Hf2CoAl3 (P63/mmc) was studied in DFT-HSE06 (remark: doubtful), where its ΔEf equals -0.53 eV per atom.
Within optB86b-vdW, triclinic C16H22Br6F2Sb2Sn (P-1) (remark: doubtful: it includes the strain energy of another functional's geometry) is found to have a ΔEf of -0.21 eV per atom.
tetragonal In2GaAlSe4 (I-4) was studied in DFT-HSE06, where its ΔEf equals -0.61 eV per atom.
Within SevenNet-0 (machine-learned potential), LaTiAl2O6 (P4/mmm) is found to have a ΔEf of -2.83 eV per atom.
monoclinic Zr4NiPdP2 (Pm) was studied in OFR2 (remark: doubtful: it includes the strain energy of another functional's geometry), where its ΔEf equals -1.02 eV per atom.
tetragonal LuGaAl2O6 (P4/mmm) was studied in DFT-HSE06 (remark: doubtful: it includes the strain energy of another functional's geometry), where its ΔEf equals -2.35 eV per atom.
monoclinic BaSrPt2Al3 (Cm) was studied in SOGGA (remark: doubtful: it includes the strain energy of another functional's geometry), where its ΔEf equals -0.71 eV per atom.
monoclinic PdPtGe2S6 (Cm) was studied in r2SCAN-L (remark: doubtful: it includes the strain energy of another functional's geometry), where its ΔEf equals -0.43 eV per atom.
Within revTPSS, tetragonal MgHg2Be2Te5 (I-4m2) (remark: doubtful: it includes the strain energy of another functional's geometry) is found to have a ΔEf of -0.30 eV per atom.
rhombohedral HgIn4Bi4Te (R3m) was studied in MACE-MPA-0 (machine-learned potential), where its ΔEf equals -0.02 eV per atom.
cubic Ge3P4 (P-43m) was studied in revTPSS, where its ΔEf equals 0.03 eV per atom.
rhombohedral CaCu2Al (R-3m) was studied in SevenNet-l3i5 (machine-learned potential), where its ΔEf equals -0.24 eV per atom.